We ran HSE12 on a (100) slab of mercury zinc telluride (Hg3Zn2Te5) (space group Imm2) (4.5 Å thick layer) and found that its computed minimum direct band gap is 2.608 eV.